Simulation summary

Calculations on CdI2-type SiS2 (carriers: electrons) with PBEsol, with the gap widened to HSE06's yield a high-frequency dielectric constant with the band gap corrected to the HSE06 value of 6.5 and an ε_static (Eg widened to the HSE06 value) of 10.4.

Calculations on the tungsten selenide WSe2 in #160 (carriers: electrons) with PBEsol, with the gap widened to HSE06's yield a high-frequency dielectric constant with the band gap corrected to the HSE06 value of 12.3 and an ε_static (Eg widened to the HSE06 value) of 12.5.

Calculations on Th3P4-type Ti3N4 (carriers: electrons) with PBEsol, with the gap widened to HSE06's yield a high-frequency dielectric constant with the band gap corrected to the HSE06 value of 16.0 and an ε_static (Eg widened to the HSE06 value) of 63.7.

With PBEsol, with the gap widened to HSE06's, we obtain for Y2SeS2 in #164 (carriers: holes) a high-frequency dielectric constant with the band gap corrected to the HSE06 value of 6.5 and an ε_static (Eg widened to the HSE06 value) of 20.2.

With PBEsol, with the gap widened to HSE06's, we obtain for zinc-blende BeTe a high-frequency dielectric constant with the band gap corrected to the HSE06 value of 6.7 and an ε_static (Eg widened to the HSE06 value) of 7.9.

Calculations on MgZn3Se4 in I-42m with PBEsol, with the gap widened to HSE06's yield a high-frequency dielectric constant with the band gap corrected to the HSE06 value of 5.6 and an ε_static (Eg widened to the HSE06 value) of 8.6.

Calculations on ordered Ge0.125Si0.875C in #25 (carriers: holes) with PBEsol, with the gap widened to HSE06's yield a high-frequency dielectric constant with the band gap corrected to the HSE06 value of 6.5 and an ε_static (Eg widened to the HSE06 value) of 9.8.

Calculations on the zinc hydride ZnH2 in #136 (carriers: electrons) with PBEsol, with the gap widened to HSE06's yield a high-frequency dielectric constant with the band gap corrected to the HSE06 value of 8.0 and an ε_static (Eg widened to the HSE06 value) of 30.0.

Calculations on WSeS in #186 (carriers: holes) with PBEsol, with the gap widened to HSE06's yield a high-frequency dielectric constant with the band gap corrected to the HSE06 value of 11.5 and an ε_static (Eg widened to the HSE06 value) of 11.7.

With PBEsol, with the gap widened to HSE06's, we obtain for the barium tin telluride BaSn2Te3 in #164 (carriers: both) a high-frequency dielectric constant with the band gap corrected to the HSE06 value of 14.6 and an ε_static (Eg widened to the HSE06 value) of 105.5.

Calculations on SiP in #84 (carriers: holes) with PBEsol, with the gap widened to HSE06's yield a high-frequency dielectric constant with the band gap corrected to the HSE06 value of 9.1 and an ε_static (Eg widened to the HSE06 value) of 10.9.

With PBEsol, with the gap widened to HSE06's, we obtain for the samarium bismuth oxide SmBiO3 in #148 (carriers: electrons) (remark: 4f levels left out) a high-frequency dielectric constant with the band gap corrected to the HSE06 value of 4.6 and an ε_static (Eg widened to the HSE06 value) of 22.6.

With PBEsol, with the gap widened to HSE06's, we obtain for the indium sulfide In2S3 in #167 a high-frequency dielectric constant with the band gap corrected to the HSE06 value of 7.9 and an ε_static (Eg widened to the HSE06 value) of 19.3.

With PBEsol, with the gap widened to HSE06's, we obtain for GaSiAsSe in P-6m2 a high-frequency dielectric constant with the band gap corrected to the HSE06 value of 8.9 and an ε_static (Eg widened to the HSE06 value) of 10.4.

Calculations on RbRhTe2 in P63/mmc with PBEsol, with the gap widened to HSE06's yield a high-frequency dielectric constant with the band gap corrected to the HSE06 value of 12.2 and an ε_static (Eg widened to the HSE06 value) of 13.8.

Calculations on MgZn2O3 in Imm2 with PBEsol, with the gap widened to HSE06's yield a high-frequency dielectric constant with the band gap corrected to the HSE06 value of 3.5 and an ε_static (Eg widened to the HSE06 value) of 7.7.